[r2SCAN+rVV10] borophosphosilicate glass with a 3:2:14 molar ratio of boron to phosphorus to silicon (model composition Si28B6P4O75), reaction P=O + HF → P(F)-OH of one molecule with one P=O bond, at one 1.46 Å bond picked for a low transition state and for a low product, with the attacked P bonded to 4 O, and the double bond's O to 1 P, at the transition state (remark: the glass is a bond-switching model; other bonds change too; the highest of 2 saddles): Bader charge on the attacked P atom = 3.78 e, QTAIM charge of the double-bond oxygen atom = -1.45 e, Bader charge of the molecule-derived F = -0.81 e, Bader effective charge of the H atom that undergoes transfer = 0.70 e
[r2SCAN+rVV10] phosphosilicate glass (PSG) with P:Si = 1:8 (Si32P4O74 model), reaction P-O + H2O → P-OH + H-O of one molecule with one P-O bond, at one 1.54 Å bond picked as typical, with the attacked P bonded to 4 O, and the leaving O to 1 P and 1 Si at an angle of 157° to the bond, at the transition state (remark: the glass is a bond-switching model; the highest of 2 saddles; the H passes by way of another atom; a higher saddle may lie on the way): Bader charge on the attacked P atom = 3.74 e, q_Bader(leaving O) = -1.48 e, Bader charge of the molecule-derived O = -1.40 e, Bader effective charge of the H atom that undergoes transfer = 0.64 e